[r2SCAN+rVV10] Si₄₄N₆₂H₂₆ model of a-SiN:H with 20% hydrogen content, one NH3 molecule, static, min.-energy site, 1 cell, d(center–nearest atom) = 2.23 Å in pristine glass, min. contact d(N···H) = 2.13 Å (remark: the glass is a bond-switching model; for the intact gas, which may also react with the glass): ω_harm of the guest (7th highest mode, fixed host) = 430 1/cm, ω_harm of the guest (8th highest mode, fixed host) = 310 1/cm, ω_harm of the guest (9th highest mode, fixed host) = 180 1/cm, ω_harm of the guest (10th highest mode, fixed host) = 150 1/cm, ω_harm of the guest (11th highest mode, fixed host) = 110 1/cm, ω_harm of the guest (12th highest mode, fixed host) = 80 1/cm